Computed values

[r2SCAN with HSE06 band edges] Li7TaO6 in R3, interstitial Li (remark: further charges may be stable): number of unpaired electrons (q = +1) = 0.00, number of unpaired electrons (q = 0) = 1
[r2SCAN+rVV10 with HSE06 band edges] CuAu-I ordered In₀.₅Ga₀.₅As in P4̄m2, v_In: number of unpaired electrons (q = -2) = 1
[r2SCAN+rVV10 with HSE06 band edges] SrCaSe2 in P4/nmm, Mn on Ca's site: number of unpaired electrons (q = +1) = 4, number of unpaired electrons (q = 0) = 5
[r2SCAN with HSE06 band edges] yttrium scandium oxide (YSc₃O₆) in P2₁/m, Yᵢ (remark: further charges may be stable): number of unpaired electrons (q = +3) = 0.00, number of unpaired electrons (q = +2) = 1